Relaxed structures from a DFT study of Co at the Σ7 (321)[-111] symmetric tilt grain boundary in fcc Ir

They can include metastable forms and reference structures, such as a clean host or a free molecule. Learned potentials proposed many of the starting structures, and made any amorphous part.

A bicrystal and its third vector (CoIr143, net moment 2.4 μB), relaxed in r2SCAN:
144
Lattice="8.8796 -4.1531 -0.0011 2.2199 8.3061 0.0013 -0.001 0.0042 25.2143" pbc="T T T"
Ir 6.043 -2.514 0.534
Ir 3.823 1.639 0.534
Ir 1.603 5.792 0.536
Ir 3.997 -0.876 0.885
Ir 1.779 3.278 0.887
Ir 8.436 3.277 0.888
Ir 1.645 0.377 1.402
Ir 8.303 0.376 1.409
Ir 6.083 4.528 1.402
Ir 8.292 -2.228 1.956
Ir 6.071 1.927 1.96
Ir 3.853 6.081 1.958
Ir 6.107 -0.743 2.471
Ir 3.888 3.411 2.471
Ir 10.547 3.414 2.468
Ir 3.875 0.73 2.973
Ir 1.657 4.889 2.978
Ir 8.317 4.886 2.977
Ir 1.655 2.218 3.474
Ir 8.316 2.218 3.469
Ir 6.095 6.369 3.471
Ir 1.665 -0.441 3.998
Ir 8.33 -0.441 3.991
Ir 6.108 3.707 3.996
Ir 8.32 -3.116 4.504
Ir 6.103 1.033 4.505
Ir 3.887 5.189 4.504
Ir 6.111 -1.641 5.044
Ir 3.89 2.514 5.043
Ir 10.55 2.511 5.039
Ir 3.89 -0.162 5.55
Ir 8.331 3.995 5.549
Ir 1.666 3.99 5.551
Ir 1.648 1.332 6.042
Ir 8.318 1.327 6.035
Ir 6.09 5.478 6.035
Ir 8.33 -1.336 6.593
Ir 6.117 2.824 6.579
Ir 3.892 6.981 6.578
Ir 6.11 0.153 7.066
Ir 3.88 4.315 7.063
Ir 10.541 4.321 7.067
Ir 6.11 -2.518 7.582
Ir 3.878 1.636 7.571
Ir 1.657 5.791 7.569
Ir 3.891 -1.035 8.108
Ir 1.651 3.111 8.109
Ir 8.333 3.127 8.109
Ir 8.323 0.431 8.615
Ir 1.649 0.454 8.612
Ir 6.105 4.6 8.615
Co 8.33 -2.215 9.129
Ir 6.114 1.937 9.141
Ir 3.893 6.092 9.134
Ir 6.136 -0.735 9.634
Ir 3.89 3.423 9.629
Ir 10.554 3.438 9.626
Ir 3.877 0.748 10.132
Ir 1.656 4.89 10.136
Ir 8.336 4.902 10.136
Ir 1.683 2.232 10.642
Ir 8.36 2.228 10.647
Ir 6.142 6.384 10.644
Ir 1.679 -0.366 11.191
Ir 8.35 -0.389 11.191
Ir 6.126 3.78 11.202
Ir 8.226 -3.259 11.697
Ir 5.989 0.874 11.721
Ir 3.77 5.031 11.718
Ir 6.175 -1.639 12.065
Ir 3.949 2.519 12.067
Ir 10.604 2.523 12.065
Ir 9.5 -1.632 13.134
Ir 7.278 2.518 13.136
Ir 5.054 6.674 13.133
Ir 2.661 0.88 13.482
Ir 9.318 0.881 13.481
Ir 7.1 5.036 13.486
Ir 5.016 -0.37 13.997
Ir 2.796 3.785 14.002
Ir 9.457 3.788 14
Ir 7.248 -1.918 14.56
Ir 5.027 2.235 14.557
Ir 2.808 6.389 14.559
Ir 0.551 0.749 15.072
Ir 7.211 0.748 15.071
Ir 4.991 4.902 15.071
Ir 2.783 -0.725 15.573
Ir 9.444 -0.725 15.574
Ir 7.223 3.43 15.574
Ir 5.003 -2.21 16.071
Ir 2.783 1.942 16.07
Ir 9.443 1.944 16.065
Ir 4.992 0.449 16.594
Ir 2.772 4.603 16.596
Ir 9.432 4.604 16.598
Ir 7.217 -1.03 17.104
Ir 4.998 3.123 17.103
Ir 2.778 7.276 17.104
Ir 0.549 1.645 17.643
Ir 7.209 1.645 17.642
Ir 4.99 5.797 17.643
Ir 2.772 0.166 18.147
Ir 9.432 0.168 18.147
Ir 7.212 4.319 18.15
Ir 5.004 -1.322 18.634
Ir 2.785 2.83 18.634
Ir 9.444 2.831 18.633
Ir 7.207 -2.817 19.178
Ir 4.987 1.335 19.177
Ir 2.767 5.489 19.179
Ir 0.558 -0.153 19.663
Ir 7.219 -0.153 19.664
Ir 4.998 3.999 19.664
Ir 9.442 -1.631 20.17
Ir 7.222 2.522 20.171
Ir 5.002 6.675 20.171
Ir 2.773 1.043 20.708
Ir 9.433 1.043 20.708
Ir 7.213 5.195 20.711
Ir 4.998 -0.437 21.216
Ir 2.779 3.716 21.216
Ir 9.438 3.716 21.217
Ir 7.207 -1.93 21.74
Ir 4.987 2.223 21.74
Ir 2.767 6.376 21.742
Ir 0.548 0.738 22.239
Ir 7.207 0.738 22.24
Ir 4.987 4.89 22.24
Ir 2.78 -0.736 22.74
Ir 9.439 -0.737 22.74
Ir 7.219 3.417 22.742
Ir 4.964 -2.221 23.254
Ir 2.745 1.933 23.253
Ir 9.405 1.932 23.255
Ir 4.974 0.381 23.813
Ir 2.753 4.534 23.814
Ir 9.413 4.535 23.812
Ir 7.329 -0.871 24.326
Ir 5.108 3.283 24.328
Ir 2.887 7.435 24.326
Ir 0.494 1.646 24.679
Ir 7.154 1.644 24.679
Ir 4.933 5.799 24.678

A bicrystal and its third vector (CoIr47, net moment 2.2 μB), relaxed in r2SCAN:
48
Lattice="4.4398 4.1531 0.0019 -2.2199 4.1531 0.0023 -0.0017 0.0131 25.1827" pbc="T T T"
Ir 1.597 5.796 0.541
Ir 1.773 3.284 0.89
Ir -0.578 4.535 1.416
Ir -0.594 1.93 1.959
Ir 1.661 7.569 2.473
Ir 1.654 4.894 2.984
Ir 1.648 2.221 3.474
Ir -0.556 3.714 3.996
Ir 3.883 5.19 4.512
Ir 1.666 6.661 5.049
Ir 1.667 3.992 5.556
Ir -0.576 5.479 6.046
Ir -0.551 2.818 6.598
Ir 3.886 4.318 7.07
Ir 1.664 5.787 7.586
Ir 1.656 3.117 8.111
Ir -0.569 4.595 8.616
Co -0.551 1.94 9.122
Ir 1.693 7.585 9.615
Ir 1.667 4.901 10.124
Ir 1.691 2.234 10.629
Ir -0.538 3.767 11.165
Ir 3.783 5.048 11.686
Ir 1.734 6.682 12.045
Ir 0.62 2.534 13.11
Ir 0.435 5.045 13.45
Ir 2.798 3.803 13.971
Ir 2.809 6.407 14.533
Ir 0.55 0.765 15.045
Ir 0.564 3.445 15.547
Ir 0.563 6.113 16.04
Ir 2.771 4.621 16.569
Ir -1.662 3.141 17.079
Ir 0.551 1.664 17.615
Ir 0.551 4.339 18.122
Ir 2.785 2.849 18.607
Ir 2.766 5.508 19.153
Ir -1.661 4.019 19.639
Ir 0.561 2.54 20.145
Ir 0.553 5.216 20.682
Ir 2.778 3.735 21.191
Ir 2.768 6.397 21.715
Ir 0.547 0.759 22.214
Ir 0.559 3.437 22.716
Ir 0.526 6.106 23.231
Ir 2.752 4.559 23.787
Ir -1.554 3.301 24.302
Ir 0.494 1.664 24.652
